crystal, case, theory, remark, result
amorphous SiO2 with 4.1 OH/nm², "reaction O-[C3H9Si]* + AlMe3 → O-AlMe2* + [C3H9Si]Me (AlMe3 = trimethylaluminium) at a full inhibitor layer of (dimethylamino)trimethylsilane (bound by SiMe3(NMe2) + H* → SiC3H9* + C2H7N; 2.8 per nm²), less one molecule per cell,, 1.45 nm² cell, gas at 10 Pa", transition-state theory on HSE06-D3(BJ)//r2SCAN+rVV10, not checked against measurements; one patch of a glass that a learned potential made; the slab has a lower form; with estimated vibrations, log10 of the rate constant of the reaction from the adsorbed state in s⁻¹ (250 °C) -8.7
a-Si3N4 with 4.3 NH2/nm² and 4.3 NH/nm², "reaction [C6H5S]* + MoO2Cl2 → Cl* + [C6H5S]MoO2Cl at a full inhibitor layer of benzenethiol (bound by PhSH + NH2* → C6H5S* + NH3; 3.4 per nm²), less one molecule per cell,, 1.16 nm² cell, gas at 10 Pa", transition-state theory on rev-vdW-DF2//r2SCAN+rVV10, not checked against measurements; its edge-sharing tetrahedra may be unusually reactive; one patch of a glass that a learned potential made; the slab has a lower form; with estimated vibrations, log10 of the rate constant of the reaction from the adsorbed state in s⁻¹ (400 °C) -2.1